Simulation summary

We ran r²SCAN+rVV10 on triclinic Ni(N2H5)2(SO4)2 (nickel hydrazinium sulfate) in P-1 and found that its largest atomic moment is 1.67 μB, its magnetisation is 0.00 T and its lead of parallel spins over the best other order is -3 meV per magnetic atom.
We ran r2SCAN meta-GGA on NaNb6Se8 in I-42m and found that its largest atomic moment is 1.35 μB, its magnetisation is 0.00 T, its size of the spin polarisation at Fermi level is 0.00 % and its lead of parallel spins over the best other order is -270 meV per magnetic atom.
When rhombohedral mercury manganese sulfide (Hg3MnS4) in R3m is calculated with HSE06 hybrid DFT, the largest atomic moment is 4.34 μB, the magnetisation is 0.00 T and the lead of parallel spins over the best other order is -44 meV per magnetic atom.
When orthorhombic intermetallic Mn2Rh3Al in Cmmm is calculated with r2SCAN meta-GGA, the largest atomic moment is 3.87 μB, the magnetisation is 0.00 T, the size of the spin polarisation at Fermi level is 0.00 % and the lead of parallel spins over the best other order is -35 meV per magnetic atom.